First-principles data

crystal  functional  result
Mg (0001) on a SrAgP (10-12) substrate, fit 2  r2SCAN+rVV10  shortest distance across the interface 2.64 Å; interface dipole barrier 0.795 eV
Mg (0001) on a MgB₄ (001) substrate  r2SCAN+rVV10  shortest distance across the interface 2.37 Å; interface dipole barrier -0.707 eV
LaSe (100) on a MgWO₄ (010) substrate  r2SCAN+rVV10  shortest distance across the interface 2.35 Å; interface dipole barrier -1.23 eV
CaMg₂Sb₂ (0001) on a trigonal SiO₂ (10-10) substrate  r2SCAN+rVV10  shortest distance across the interface 1.84 Å
Im-3m Na(110) on Pbcn Rh2O3(001)  r2SCAN+rVV10  shortest distance across the interface 2.17 Å; interface dipole barrier -2.84 eV
Ni (100) on a MoO₃ (100) substrate  r2SCAN+rVV10  shortest distance across the interface 1.89 Å; interface dipole barrier -1.45 eV
Ti₅Si₃ (10-10) on a BaSb₂O₆ (10-11) substrate  r2SCAN+rVV10  shortest distance across the interface 1.87 Å; interface dipole barrier -0.302 eV
Ag (111) on a tetragonal HfO₂ (001) substrate  r2SCAN+rVV10  shortest distance across the interface 2.36 Å; interface dipole barrier -0.0140 eV
Fm-3m Ca(110) on C2/m Al2O3(100)  r2SCAN+rVV10  shortest distance across the interface 2.47 Å; interface dipole barrier 0.581 eV
VNi₃ (101) on an AlAs (110) substrate, fit 2  r2SCAN+rVV10  shortest distance across the interface 2.28 Å; interface dipole barrier 0.115 eV
CuAl (11-2) on a CaO₂ (001) substrate  r2SCAN+rVV10  shortest distance across the interface 1.71 Å; interface dipole barrier 0.856 eV
YCu₅ (0001) on an YI₃ (0001) substrate  r2SCAN+rVV10  shortest distance across the interface 2.81 Å; interface dipole barrier 0.812 eV